DFT results

## CrVO4-type indium orthovanadate
r2SCAN meta-GGA results
E<sub>g</sub>^dir (r2SCAN starting bands): 3.60 eV